Computed values

carbon diselenide (CSe2) (P4_2/mnm, tetragonal) by HSE06 (remark: doubtful: it includes the strain energy of another functional's geometry) => energy difference ΔE with respect to the Pnma phase 7.52 meV/atom